{"compound": "Ge1 Ni1 Te1", "space_group": "P213, #198", "system": "(211) slab, NSP calculation", "method": "r²SCAN", "surface energy [J/m²]": 0.7}
{"compound": "Hf1 Os1 Re3 Y1", "space_group": "P63mc, #186", "system": "(10-10) slab", "method": "r²SCAN", "surface energy [J/m²]": 2.5}
{"compound": "Co1 Mn1 Ti1", "space_group": "Cmcm, #63", "system": "(111) slab", "method": "r²SCAN", "surface energy [J/m²]": 2.4}
{"compound": "Cu2 Ni1 Ti1", "space_group": "Pmmn, #59", "system": "(201) slab, NSP calculation", "method": "r²SCAN", "surface energy [J/m²]": 1.9}
{"compound": "Mo1 O12 P3 Sc1", "space_group": "R-3, #148", "system": "(0001) slab", "method": "r²SCAN", "surface energy [J/m²]": 0.6}
{"compound": "L12 ErPt3", "system": "(111) slab", "method": "r²SCAN", "surface energy [J/m²]": 1.8}
{"compound": "B1 Hf1 N3 Nd2 O2", "space_group": "Pnma, #62", "system": "(031) slab", "method": "r²SCAN", "surface energy [J/m²]": 1.1}
{"compound": "In1 Mg1 S4 Sc1", "space_group": "P2/c, #13", "system": "(11-2) slab", "method": "r²SCAN+rVV10", "surface energy [J/m²]": 0.8}
{"compound": "K1 Si2", "space_group": "P-3m1, #164", "system": "(0001) slab", "method": "r²SCAN", "surface energy [J/m²]": 0.5}
{"compound": "hexagonal LaBr3", "space_group": "P63/m", "system": "(21-30) surface", "method": "r²SCAN+rVV10", "surface energy [J/m²]": 0.2}
{"compound": "Rh3CuGa6", "space_group": "P3m1", "system": "(01-11) surface", "method": "r²SCAN", "surface energy [J/m²]": 1.2}
{"compound": "Fe1 Rh2 Sc1", "space_group": "Fm-3m, #225", "system": "(331) slab", "method": "r²SCAN", "surface energy [J/m²]": 1.9}
{"compound": "As4 C16 Hf19", "space_group": "P-3m1, #164", "system": "(0001) slab", "method": "r²SCAN+rVV10", "surface energy [J/m²]": 0.3}
{"compound": "Bi2 Ca1 O6", "space_group": "P-31m, #162", "system": "(2-1-12) slab", "method": "r²SCAN", "surface energy [J/m²]": 0.8}
{"compound": "Cu2 Ge2 Th1", "space_group": "I4/mmm, #139", "system": "(103) slab", "method": "r²SCAN", "surface energy [J/m²]": 0.9}
{"compound": "Ca1 La4 N3 O2", "space_group": "R-3m, #166", "system": "(0001) slab", "method": "r²SCAN+rVV10", "surface energy [J/m²]": 1.4}
{"compound": "YCu3Al4O12", "space_group": "Im-3", "system": "(100) surface", "method": "r²SCAN", "surface energy [J/m²]": 3.3}
{"compound": "SnGe2", "space_group": "I41/amd", "system": "(211) surface", "method": "r²SCAN", "surface energy [J/m²]": 0.9}
{"compound": "Zn2ScTi2TaO10", "space_group": "Pbcm", "system": "(120) surface", "method": "r²SCAN", "remark": "may be polar", "surface energy [J/m²]": 1.0}
{"compound": "Fe4 Sc1 Ta1", "space_group": "P-6m2, #187", "system": "(10-13) slab", "method": "r²SCAN", "surface energy [J/m²]": 2.5}
{"compound": "Au2 Cu1 Ta1 Te4", "space_group": "Pma2, #28", "system": "(120) slab", "method": "r²SCAN+rVV10", "surface energy [J/m²]": 0.6}
{"compound": "Ba6 Ru1 Sn2", "space_group": "Fm-3m, #225", "system": "(110) slab", "method": "r²SCAN+rVV10", "surface energy [J/m²]": 0.5}
{"compound": "Al1 Na1 P2 Sn1", "space_group": "R3m, #160", "system": "(0001) slab", "method": "r²SCAN+rVV10", "remark": "may be polar", "surface energy [J/m²]": 0.6}
{"compound": "N3 Sr1 Zr2", "space_group": "P63/mmc, #194", "system": "(0001) slab", "method": "r²SCAN", "surface energy [J/m²]": 1.1}